Calculated properties

| formula | symmetry | system | theory | remark | result | experiment |
|---|---|---|---|---|---|---|
| tetragonal Ba2Nb5O9(001) on a B3 AlSb(100) substrate, coincidence cell 2 | - | - | r²SCAN+rVV10 | - | shortest film–substrate distance 1.78 Å; interface dipole Δ -1.22 eV | - |
| Fm-3m Au(111) on P21/c Mg3P2O8(011) | - | - | r²SCAN+rVV10 | this method failed a lab check: work of separation | work of separation (WoS) 0.382 J/m^2 | - |
| Cmcm YGe(010) on P-3m1 MgBr2(0001) | - | - | r²SCAN+rVV10 | this method failed a lab check: work of separation | work of separation (WoS) 0.287 J/m^2 | - |
| GaAs(110)/Cu interface | - | - | r²SCAN with HSE06 band edges | this method failed a lab check: a barrier's change between two contacts on one III–V crystal; this method failed a lab check: a barrier's change between two nitrides or other such compounds on Si or Ge | Schottky barrier height for electrons 0.592 eV; Schottky barrier height for holes 0.634 eV | Cu on GaAs: Schottky barrier for electrons 0.82 eV (300 K, n-type, vacuum-cleaved surface, photoelectric), Schottky barrier for holes 0.45 eV (single crystal, (100) face, p-type, I-V) |
| I41/amd TiO2(101) on I-42d SiO2(100), fit 2 | - | - | r²SCAN+rVV10 with HSE06 band edges | - | valence band offset ΔEv (positive if lower in the substrate) 0.548 eV; conduction band offset ΔEc (positive if lower in the substrate) -3.69 eV | - |
| WTi | Pm-3m, no. 221 | partner: MgO(001) | r²SCAN+rVV10 | - | W_adh with MgO(001) (DFT, r²SCAN+rVV10) 2.21 J/m^2 | - |
| amorphous Hf2Ta2O9 on GaN | - | - | r²SCAN with hybrid band edges | a learned potential made the glass | valence band offset ΔEv (positive if lower in the insulator) 1.34 eV | - |
| cubic CdF2(111) on a monoclinic Ta2O5(111) substrate | - | - | r²SCAN+rVV10 | - | work of separation (WoS) 1.18 J/m^2; shortest film–substrate distance 2.04 Å; interface dipole Δ -0.218 eV | - |
| Imma MgB7(011) on I4/mmm Ba2PbO4(110) | - | - | r²SCAN+rVV10 with HSE06 band edges | - | valence band offset ΔEv (positive if lower in the substrate) 1.31 eV; conduction band offset ΔEc (positive if lower in the substrate) 1.05 eV | - |
| ζ-Fe2N-structured Mo2C(101) covered by NiAl(110) | - | - | r²SCAN+rVV10 | - | equilibrium interfacial distance d0 1.90 Å | - |
| hexagonal BN(0001) on a rhombohedral Sb2Te3(0001) substrate | - | - | r²SCAN+rVV10 | - | work of separation (WoS) 0.287 J/m^2; shortest film–substrate distance 3.67 Å; interface dipole Δ -0.279 eV | - |
| Al2Zr6O | Fm-3m, no. 225 | - | DFT (r2SCAN) | - | first-step mass gain due to Mg uptake 1.8 % | - |